Formula	System	Method	Remark	Mean bond length of peroxide O bound to 2 cations (at the surface) [Å]	Mean Bader charge of peroxide O bound to 2 cations (at the surface) [e]
t-HfO₂ (110) slab in vacuum (P42/nmc, 6 cation layers)	indexed on a 3.6 × 3.6 × 5.2 Å cell, with 2 × (O added as a peroxide) on each face per 26 Å² cell	r2SCAN+rVV10	not checked against measurements	2.30	-0.69